BEEF-vdW predicts that a tetragonal MoPt(101) slab [P4/mmm] (film thickness 9.0 Å) has a surface energy σ of 2.14 J m-2.
HSE06 predicts that a neutral Zn_Ag center in trigonal Mg3Y3Ag2Zn [P31m] (27-atom host supercell, chemical potentials taken from the elemental phases) (remark: doubtful: it includes the strain energy of another functional's geometry) has a formation energy of -0.08 eV.